Simulation summary

GGA-PBEsol run on La4Pt2CuAg5 (Fmm2, No. 42) finished: formation energy from the elements = -0.4 eV/atom
SevenNet-l3i5 (machine-learned potential) run on Li2BaSrAs2 (P-3m1, No. 164) finished: formation energy from the elements = -1.0 eV/atom
HSE run on WCoIr (Imm2, No. 44) (remark: doubtful: it relaxed to a cell whose proportions differ from the given one's by over 8%) finished: formation energy from the elements = -0.1 eV/atom
r²SCAN run on Ru7Pd (Im-3m, No. 229) finished: formation energy from the elements = 0.6 eV/atom
GGA-PBEsol run on BaCu (P6_3/mmc, No. 194) finished: formation energy from the elements = 0.0 eV/atom
LAK run on HfZrN2O (I4mm, No. 107) (remark: doubtful: it includes the strain energy of another functional's geometry) finished: formation energy from the elements = -2.5 eV/atom
PET-MAD-S 1.6 (machine-learned potential) run on CdZn5Se6 (P3m1, No. 156) finished: formation energy from the elements = -0.8 eV/atom
rVV10 run on RbHgInBr6 (P312, No. 149) (remark: doubtful: it includes the strain energy of another functional's geometry) finished: formation energy from the elements = -1.1 eV/atom
MACE-MPA-0 (machine-learned potential) run on K2SeO4 (I4/mmm, No. 139) finished: formation energy from the elements = -1.2 eV/atom [measured: K2SeO4 (orthorhombic, Pnma): formation enthalpy = -1120 kJ/mol]
OFR2 run on IrNiSn4 (P4/mmm, No. 123) finished: formation energy from the elements = -0.2 eV/atom
GGA-PBEsol run on LaPtSb (F-43m) finished: formation energy from the elements = -1.2 eV/atom
GAM run on InGaAl2Sb4 (Cm) (remark: doubtful: it includes the strain energy of another functional's geometry) finished: formation energy from the elements = 0.2 eV/atom
r²SCAN run on Sc2Te3 (R-3c, No. 167) finished: formation energy from the elements = -1.4 eV/atom
GGA-PBEsol run on NaVNiAs2 (I-4m2, No. 119) finished: formation energy from the elements = -0.4 eV/atom
optB86b-vdW run on PdCuNiSn2 (P3m1, No. 156) finished: formation energy from the elements = -0.2 eV/atom
HSE run on GaAl3As2PSb (Cm) finished: formation energy from the elements = -0.5 eV/atom
BLYP run on SrAgZnAl2 (Imm2, No. 44) (remark: doubtful: it includes the strain energy of another functional's geometry) finished: formation energy from the elements = -0.3 eV/atom
r²SCAN run on Ti2NbSi3 (P-6m2) finished: formation energy from the elements = -0.4 eV/atom
SevenNet-0 (machine-learned potential) run on Sc2ZnIn (Fm-3m, No. 225) finished: formation energy from the elements = -0.4 eV/atom
r²SCAN run on BaSrF4 (P4/nmm, No. 129), (2,2) superlattice finished: formation energy from the elements = -4.2 eV/atom
GGA-PBEsol run on Cu4Si (I-42m, No. 121) finished: formation energy from the elements = 0.1 eV/atom
LDA run on Cu3TaSe4 (P-43m) finished: formation energy from the elements = -0.3 eV/atom
SOGGA11 run on In7PSb6 (I-4m2, No. 119) finished: formation energy from the elements = 0.0 eV/atom
r2SCAN+SOC run on AgZn2Ga (R3m, No. 160) finished: formation energy from the elements = 0.0 eV/atom